Calculated properties

uncharged 180° domain wall in an SnS-type monolayer of Ge2STe (Ge and S above, Ge and Te below), started on a row with an upper metal, two walls per 6 cells by r2SCAN+rVV10 (remark: not checked against measurements; the wall may be at a saddle, and functionals differ widely) => wall energy (negative if stripes are preferred) 156.90 meV/Å, peak polar displacement between the walls as a share of the uniform layer's 1.04